First-principles data

1. tetragonal MgSnO2 [I4mm], -0.5% biaxial strain in the (100) plane: r²SCAN+D3(BJ) strain energy 0.140 meV per atom, direction-averaged in-plane stress σip (positive for tension) -0.273 GPa